{"formula": "alpha-cristobalite SiO₂ (101) surface carrying 4.9 × 10¹⁴ single silanols/cm²", "case": "band of the Si-O stretch of OH bonded to Si (mixed with the bend of OH bonded to Si; motion of the slab's own bonds; 4 modes per cell) at the reacting site before the step O-H* + RuCp2 → O-Ru(C5H5)* + CpH, 1.6 nm² cell", "xc": "r2SCAN+rVV10", "remark": "such values missed their lab check in r2SCAN+rVV10", "intensity-weighted average harmonic wavenumber [cm^-1]": 915, "ω_harm (D in place of H) [cm^-1]": 868}
{"formula": "Si(100)-(2×1), with one OH and one H on each dimer, and every OH on the same side of the row", "case": "gain peak (mostly the antisymmetric deformation of CH3 bonded to C) in the infrared difference spectrum (after less before, reacting groups only, field normal to the surface, 20 cm-1 line width) of the step O-H* + Hf(NEtMe)4 → O-Hf(NEtMe)3* + HNEtMe, 1.2 nm² cell", "xc": "r2SCAN+rVV10", "remark": "the product may have lower forms", "harmonic frequency [cm^-1]": 1477}